First-principles data

When hexagonal PdCu2Au3In3 (space group P-62m) is calculated with r2SCAN, the mean Bader basin volume (Pd) is 17.6 Å³, the mean Bader basin volume (Cu) is 13.0 Å³, the mean Bader basin volume (Au) is 21.1 Å³ and the mean Bader basin volume (In) is 16.2 Å³. We ran r2SCAN on rhombohedral Sr2LaBiO6 (space group R-3) and found that its mean Bader basin volume (Sr) is 17.9 Å³, its mean Bader basin volume (La) is 18.4 Å³, its mean Bader basin volume (Bi) is 12.5 Å³ and its mean Bader basin volume (O) is 15.8 Å³. We ran r2SCAN on monoclinic Ti3TaPd (space group C2/m) and found that its mean Bader basin volume (Ti) is 13.2 Å³, its mean Bader basin volume (Ta) is 21.3 Å³ and its mean Bader basin volume (Pd) is 22.0 Å³. When hexagonal SnNb3Se6 (space group P6322) is calculated with r2SCAN, the mean Bader basin volume (Sn) is 25.3 Å³, the mean Bader basin volume (Nb) is 14.4 Å³ and the mean Bader basin volume (Se) is 28.3 Å³. We ran r2SCAN on TaCuZn2 (space group P4mm) and found that its mean Bader basin volume (Ta) is 15.9 Å³, its mean Bader basin volume (Cu) is 13.4 Å³ and its mean Bader basin volume (Zn) is 13.7 Å³. When Cs2TiI2Cl4 (space group I4/mmm) is calculated with r²SCAN+rVV10, the mean Bader basin volume (Cs) is 37.5 Å³, the mean Bader basin volume (Ti) is 8.9 Å³, the mean Bader basin volume (I) is 45.5 Å³ and the mean Bader basin volume (Cl) is 31.3 Å³. When monoclinic CsKSnS3 (space group C2/m) is calculated with r²SCAN+rVV10, the mean Bader basin volume (Cs) is 39.1 Å³, the mean Bader basin volume (K) is 22.5 Å³, the mean Bader basin volume (Sn) is 18.7 Å³ and the mean Bader basin volume (S) is 38.0 Å³. We ran r2SCAN on monoclinic Ti2Ta4Si3C3 (space group C2/c) and found that its mean Bader basin volume (Ti) is 8.9 Å³, its mean Bader basin volume (Ta) is 12.9 Å³, its mean Bader basin volume (Si) is 18.6 Å³ and its mean Bader basin volume (C) is 11.6 Å³.